α-cristobalite SiO<sub>2</sub>(101) with a single-silanol density of 4.9 nm⁻², band of the antisymmetric Si-O stretch of O bonded to two Si (one mode per cell) at the reacting site after the step O-H* + SiMe3Cl → O-SiMe2Cl* + CH4, supercell cross-section 1.6 nm² | r2SCAN+rVV10 (remark: not checked against measurements; the product may have lower forms) | integrated IR absorption intensity per cell, polarised along the surface normal: 370 km/mol
trigonal V<sub>2</sub>N (space group P-31m, #162), Sb solute, element-rich limits at μ<sub>i</sub> = μ<sub>i</sub>(pure element) or where a vacancy formation energy reaches zero, other compounds neglected | r2SCAN meta-GGA (remark: not checked against measurements) | Q<sub>int</sub> (equilibrium, V-rich, from the most stable site): 4.79 eV | Q<sub>int</sub> (equilibrium, N-rich, from the most stable site): 6.43 eV
luzonite-type Ga<sub>0.75</sub>Al<sub>0.25</sub>As, O on the As site (O<sub>As</sub>), ordered alloy, chemical potentials referenced to the elemental phases | HSE06 hybrid DFT (remark: not checked against measurements) | defect formation energy at mid-gap: -0.67 eV | favored charge state for the Fermi level at the gap center: 1 e | formation energy (charge +1, Fermi level at VBM): -1.51 eV | formation energy (charge -1, Fermi level at VBM): 0.54 eV
rhombohedral LaAlO<sub>3</sub>, Al vacancy (V<sub>Al</sub>), spin-polarized, total moment 2 μB at charge state +1 and 1 μB at charge state 0, not the lowest-energy structure but a metastable one at charge state 0 | HISS (remark: the same atoms are lower as another defect) | configuration-coordinate difference ΔQ between the q = +1 and q = 0 equilibrium geometries: 4.00 amu^½ Å | peak atomic displacement for the +1/0 charge-state pair: 0.31 angstrom
hexagonal BN, Al on the B site paired with a B-on-N antisite defect (Al<sub>B</sub>–B<sub>N</sub>), at the measured lattice, charge +3, spin 1/2, about Cs symmetry, nucleus: B with 2 N at 1.40 to 1.43 Å, 3.01 Å from the atom with the most spin, mean of 2 alike | PBEsol on HSE06 geometries | isotropic hyperfine parameter a for ¹¹B: -1.95 MHz | b(¹¹B) (A∥ = a + 2b): 2.30 MHz | boron-11 quadrupole coupling constant (QCC): -3.28 MHz | N↑ − N↓ in the atom's Voronoi cell: 0.053 electrons
a-In-Ga-O (cation ratio In:Ga = 2:1), O atom (neighbours In at 2.03 Å (which has 4 O), In at 2.04 Å (4 O), In at 2.12 Å (6 O); 1.82 Å from the defect) at an O vacancy (charge +2; the missing O was bonded to 3 In and 1 Ga; nearest metals In at 2.3 Å, Ga at 2.4 Å, In at 2.5 Å, In at 3.2 Å and Ga at 3.5 Å) | r2SCAN meta-GGA (remark: such values missed their lab check; a learned potential made the glass) | C_Q(¹⁷O): 5.32 MHz | quadrupolar asymmetry parameter η<sub>Q</sub>: 0.29
amorphous Ga-Zn oxide (Ga:Zn = 5:1), Zn atom (bonded to 4 O; 2.83 Å from the defect) at an O vacancy (charge +2; the missing O was bonded to 2 Ga and 1 Zn; nearest metals Ga at 1.6 Å, Ga at 2.4 Å, Zn at 2.8 Å, Ga at 3.4 Å and Ga at 3.6 Å) | r2SCAN meta-GGA (remark: not checked against measurements; a learned potential made the glass; without the cell's charged background, about 0.2 eV higher per unit of positive charge; with the core hole its sign may differ) | ΔE<sub>B</sub>(Zn 1s, initial state) with respect to the pristine-film Zn average: 0.18 eV | defect-induced initial-state shift in the Zn 1s binding energy of the same atom: 0.49 eV
a Si vacancy with added 4 H near the interface of Si3N4 on Si(001), 1.2 Å into the Si from interface 1 | HSE06 hybrid DFT (remark: one site in one model; includes a wider rearrangement of the stack; the carrier is trapped on other atoms nearby; not checked against measurements) | passivation energy E<sub>pass</sub> vs. molecular H<sub>2</sub> (E<sub>F</sub> = E<sub>v</sub> + E<sub>g</sub>/2 of Si, exothermic if negative): -2.25 eV
Pd cluster with 2 atoms on a free-standing MoS<sub>2</sub> single layer containing V_S at one in 16 top S sites, lowest-lying isomer found, unreacted with the support | DFT (PBEsol) (remark: the same calculation in r2SCAN+rVV10 missed its lab check; the flat form isn't level) | energy per metal atom referenced to the bulk phase of the metal: 0.74 eV | average binding energy per atom of the supported cluster, free-atom reference (positive = bound): 3.71 eV
a-InGaZnO (In:Ga:Zn = 1:1:2), O atom (bonded to 2 In and 1 Ga; 3.56 Å from the defect) at an O vacancy holding one H (charge -1; as H on metal; the missing O was bonded to 1 In, 1 Ga and 2 Zn; nearest metals In at 1.6 Å, Ga at 1.6 Å, Zn at 2.5 Å, Ga at 2.9 Å and Zn at 2.9 Å) | r2SCAN meta-GGA (remark: not checked against measurements; a learned potential made the glass; metals trap two of the electrons, and in HSE06 such forms are almost never as stable as charge +1; without the cell's charged background, about 0.2 eV higher per unit of positive charge; with the core hole its sign may differ) | ΔE<sub>B</sub>(O 1s, initial state) with respect to the pristine-film O average: -0.20 eV | defect-induced initial-state shift in the O 1s binding energy of the same atom: -0.21 eV
cubic GaSb (space group F-43m, #216), V_Ga defect at the 90° Shockley partial with Sb core, Burgers vector 1/6⟨112⟩, line along ⟨110⟩, glide plane (111), core structure: glide set, with the double-period reconstruction, one defect per 17.3 Å of line | HSE06 on r2SCAN geometries (remark: not checked against measurements; an electronic state is unsure) | lowest-formation-energy charge state in the dislocation core, E<sub>F</sub> at midgap: -3 e | ground-state charge of the defect in bulk material away from the dislocation, E<sub>F</sub> at the middle of the band gap: -3 e | bulk defect level (0/-1) above E<sub>v</sub>: 0.11 eV | bulk defect level (-1/-2) above E<sub>v</sub>: 0.21 eV | bulk defect level (-2/-3) above E<sub>v</sub>: 0.38 eV
amorphous In-Ga-Zn oxide (In:Ga:Zn = 5:1:6), O atom (bonded to 1 In and 3 Zn; 2.88 Å from the defect) at an O vacancy (charge +2; the missing O was bonded to 2 In and 2 Zn; nearest metals Zn at 2.1 Å, In at 2.2 Å, In at 2.6 Å, Zn at 2.8 Å and Zn at 3.1 Å) | r2SCAN meta-GGA (remark: not checked against measurements; a learned potential made the glass; without the cell's charged background, about 0.2 eV higher per unit of positive charge; with the core hole its sign may differ) | ΔE<sub>B</sub>(O 1s, initial state) with respect to the pristine-film O average: 0.52 eV | defect-induced initial-state shift in the O 1s binding energy of the same atom: 0.60 eV
parallel bilayer of H-WTe2 on SnS2 in AbC AbA stacking, stacking notation starts at the bottom, capitals mark anions, common in-plane lattice imposed on the layers | r2SCAN+rVV10 (remark: not checked against measurements; rough, as the gap is nearly or fully closed) | absolute K-point VBM position (referenced to the vacuum above): -4.943 eV | VBM weight on layer 1 from the bottom: 0.00 % | VBM weight on layer 2 from the bottom: 100 % | vacuum-aligned CBM at M (top-side vacuum reference): -4.898 eV | CBM weight on layer 1 from the bottom: 94 % | CBM weight on layer 2 from the bottom: 6 %
tetragonal ordered Ga<sub>0.5</sub>Al<sub>0.5</sub>Sb (space group P-4m2, #115), Mo at an interstitial site (Mo<sub>i</sub>), atomically ordered alloy | r2SCAN+rVV10 (remark: the spin is unsure; a lower state may be missing) | number of unpaired electrons (q = +2): 2 | number of unpaired electrons (q = +1): 1 | number of unpaired electrons (q = 0): 0.0 | local magnetic moment on the Mo atom in charge state +2, within its PAW sphere: 1.43 μB | local magnetic moment on the Mo atom in charge state +1, within its PAW sphere: 0.69 μB
gaseous Cu(OEt), name: ethoxocopper | G0W0@ωB97X-D3(BJ)//ωB97X-D3(BJ) (remark: not checked against measurements) | electron binding energy of occupied level 13, numbered downward from the highest with degenerate levels taken together: 28.8 eV
gas-phase dissociation MoCl3(NCMe) → MoCl2(NCMe) + Cl, NCMe: acetonitrile | CCSD(T)//ωB97X-D3(BJ) (remark: not checked against measurements) | BDE at 0 K: 2.96 eV
interstitial C near the interface of nitrided SiO2 on the polar faces of 4H-SiC, 0.6 Å into the amorphous SiO2 from interface 2, the C face, (000-1), of 4H-SiC against nitrided SiO2, bonded to 1 C + 1 O at charge +2, bonded to 1 C + 1 O + 1 Si at charge -2, Fermi level at the VBM of 4H-SiC, against graphite | HSE06 hybrid DFT (remark: one site in one model; includes a wider rearrangement of the stack; not checked against measurements) | defect formation energy in charge state +1: 2.24 eV | defect formation energy in charge state 0: 2.22 eV
HfZrO4 (space group Pc), F on O's site next to Sc on Hf's site, polar orthorhombic phase, Hf and Zr in alternate (001) planes, charge -2, on the O site with 2 Zr at 2.04 to 2.16 Å and 1 Hf at 2.13 Å | r2SCAN meta-GGA | q<sub>Bader</sub>(O) for one atom 2.1 Å from the defect center: -1.34 e | q<sub>Bader</sub>(O) for one atom 2.2 Å from the defect center: -1.34 e | average Bader charge of 2 O atoms 2.3 Å from the defect center: -1.33 e | q<sub>Bader</sub>(Zr) for one atom 2.8 Å from the defect center: 2.65 e | q<sub>Bader</sub>(O) for one atom 2.8 Å from the defect center: -1.33 e | q<sub>Bader</sub>(O) for one atom 3.0 Å from the defect center: -1.35 e
fcc Cu symmetric tilt Σ5 (310)/[001] GB with Br solute, solute concentration at the boundary of 1 atom/0.81 nm² | r2SCAN meta-GGA (remark: not checked against measurements) | E<sub>seg</sub>^FS (substitutional site in bulk Cu → most stable site on either fracture surface, negative = bound): -4.61 eV
the reaction Al(Me-amd)I2* → AlI2* + Me-amd* on Al-terminated NiAl(100), Me-amd: N,N'-dimethylacetamidinate | RPBE//rev-vdW-DF2 (remark: this method puts whole depositions too far uphill; a bond is so stretched that an adsorbate may be little more than its pieces; an adsorbate has partly split) | energy change of the surface reaction, each species adsorbed on its own: -0.11 eV
aqueous half-reaction [Cu(C<sub>3</sub>H<sub>5</sub>O<sub>3</sub>)(H<sub>2</sub>O)<sub>4</sub>]⁺ + e⁻ → [Cu(C<sub>3</sub>H<sub>5</sub>O<sub>3</sub>)(H<sub>2</sub>O)<sub>2</sub>] + 2 H<sub>2</sub>O, ligand, in any protonation state: L-lactate | r2SCAN-D4/SMD//B3LYP-D4 with no outer waters and a literature proton hydration energy (remark: the same calculation in ωB97M-V/SMD missed its lab check; the method's mean absolute error on like measurements is 0.26 V) | standard half-cell reduction potential versus SHE: 0.17 V
gas-phase abstraction pathway from RhH(CO)<sub>4</sub> + CF<sub>3</sub> to Rh(CO)<sub>4</sub> + CHF<sub>3</sub> | transition-state theory with Eckart tunneling on ωB97M-V//ωB97X-D3(BJ) (remark: not checked against measurements; overstated, as the saddle lies below the reactants) | log10(k<sub>∞</sub>/cm³ molecule⁻¹ s⁻¹) at 100 °C: -13.6 | log10(k<sub>∞</sub>/cm³ molecule⁻¹ s⁻¹) at 200 °C: -13.7 | log10(k<sub>∞</sub>/cm³ molecule⁻¹ s⁻¹) at 300 °C: -13.8 | log10(k<sub>∞</sub>/cm³ molecule⁻¹ s⁻¹) at 400 °C: -13.8
gaseous As(NCO)3, name: tris(isocyanato)arsine | binary-encounter-Bethe (BEB) theory on G0W0 levels//ωB97X-D3(BJ) (remark: not checked against measurements) | total ionisation cross section σ<sub>ion</sub> for 12 eV electrons: 0.180 Å² | total ionisation cross section σ<sub>ion</sub> for 15 eV electrons: 1.38 Å² | total ionisation cross section σ<sub>ion</sub> for 20 eV electrons: 4.29 Å² | total ionisation cross section σ<sub>ion</sub> for 30 eV electrons: 9.50 Å² | total ionisation cross section σ<sub>ion</sub> for 50 eV electrons: 14.6 Å² | total ionisation cross section σ<sub>ion</sub> for 70 eV electrons: 16.2 Å²
Ru(0001), with a quarter layer of O in hcp hollows (2×2), band of the antisymmetric deformation of CH3 bonded to Si (mixed with the antisymmetric deformation of CH3 bonded to N; umbrella of CH3 bonded to N; 7 modes per cell) at the reacting site after the step SiMe3(NMe2) → SiMe3* + NMe2*, supercell cross-section 1.0 nm² | r2SCAN+rVV10 (remark: the product may have lower forms) | contrib. of named motion to band: 79 %
wurtzite GaN (space group P63mc), K on Ga's site, charge -1, spin 1/2, about Cs symmetry, nucleus: N with 3 Ga at 1.94 to 1.96 Å and 1 K at 2.33 Å, with the most spin | HSE06 hybrid DFT | ¹⁴N isotropic hyperfine coupling constant: 31.9 MHz | ¹⁴N anisotropic hyperfine constant b (A∥ = a + 2b): 39.4 MHz | quadrupolar coupling constant C<sub>Q</sub> for nitrogen-14: 3.95 MHz | electric field gradient asymmetry parameter: 0.04 | N↑ − N↓ in the atom's Voronoi cell: 0.831 electrons | s contribution to the site's PAW-sphere spin magnetisation: 0.022 electrons
monoclinic (P21/c) Hf0.75Zr0.25O2 with Ga on 12.5% of the cation sites and compensating vacancies on 3.12% of the O sites, stress-free, one quasi-random Hf21Zr7Ga4O62 cell | DFT (PBEsol) | one third of the trace of the static dielectric tensor at fixed strain: 18.6 | minimum principal value of the static relative permittivity tensor at fixed strain: 15.8 | middle eigenvalue of the static dielectric tensor at fixed strain: 19.1 | highest principal static relative permittivity at constant strain: 20.9
bare W(110), Si atom (bonded to H, and to 3 W of the surface) of intact adsorbed Si2H6, coverage 0.88 per nm² | PBEsol ΔSCF on r2SCAN+rVV10 geometries (remark: its lab check passed, but had no case like this; partly dissociated, with a bond stretched by over 18%; at best metastable, as a reacted form is lower) | Si 2p3/2 core-level binding energy relative to E<sub>F</sub> (calibrated against one experimental peak): 100.03 eV
the aqueous equilibrium [Co(H2O)6]³⁺ + C10H12N2O8⁴⁻ ⇌ [Co(C10H12N2O8)]⁻ + 6 H2O, ligand, in any protonation state: ethylenediaminetetraacetate | PBE0-D3(BJ)/SMD//B3LYP-D4 with no outer waters (remark: the same calculation in ωB97M-V/SMD missed its lab check; the method's mean absolute error on like measurements is 10.0 log units) | log K for binding at 25 °C: 89.0
wurtzite AlN (space group P6<sub>3</sub>mc, #186), W on the Al site (W<sub>Al</sub>), μ<sub>tot</sub>(q = +1) = 2 μB, μ<sub>tot</sub>(q = 0) = 3 μB | HISS (remark: the spin is unsure; such values missed their lab check) | Franck–Condon energy E<sub>FC</sub> in final charge state +1, from the ground-state geometry of initial charge state 0: 1.22 eV | Huang-Rhys parameter for charge state +1, from the relaxed geometry of charge state 0: 42 | effective phonon frequency ħΩ for charge state +1 in the +1/0 configuration coordinate diagram: 25 meV | Franck–Condon energy E<sub>FC</sub> in final charge state 0, from the ground-state geometry of initial charge state +1: 0.86 eV | Huang-Rhys parameter for charge state 0, from the relaxed geometry of charge state +1: 32 | effective phonon frequency ħΩ for charge state 0 in the +1/0 configuration coordinate diagram: 22 meV
bare Co(0001) slab, surface Co atom (bonded to 9 Co, and to C of the adsorbate; level with the adsorbate-free surface's top heavy atom; one of 2 alike) beside intact adsorbed Mo(C6H6)2, coverage 1.19 × 10¹⁴ cm⁻² | r2SCAN ΔSCF on r2SCAN+rVV10 geometries (remark: its lab check passed, but had no case like this; partly dissociated, with a bond stretched by over 18%; its calibration, in a metal, may not carry over; about the mean of a spin-split line) | Co 2p3/2 core-level binding energy relative to E<sub>F</sub> (calibrated against one experimental peak): 778.32 eV
wurtzite BeO (space group P63mc), B on Be's site, net spin 0 μB at charge -3 and 1 μB at charge -4, in a metastable form at charge -4 | HISS (remark: the same atoms are lower as another defect; an unsure charge correction) | configuration-coordinate difference ΔQ between the q = -3 and q = -4 equilibrium geometries: 2.75 amu^½ Å | peak atomic displacement for the -3/-4 charge-state pair: 0.67 angstrom
cyclo[CCHCHCH(O)CHCH]_ad + O_ad → cyclo[CCCHCH(O)CHCH]_ad + OH_ad on the (100) surface of Ir | harmonic transition-state theory on RPBE//rev-vdW-DF2 (remark: the barrier may be too low, as DFT didn't follow the whole path) | log10 of the forward rate constant in s⁻¹ at 200 °C, per site at unit coverages: -0.7 | log10 of the forward rate constant in s⁻¹ at 300 °C, per site at unit coverages: 1.7 | log10 of the forward rate constant in s⁻¹ at 400 °C, per site at unit coverages: 3.3 | log10 of the reverse rate constant in s⁻¹ at 300 °C, per site at unit coverages: 0.1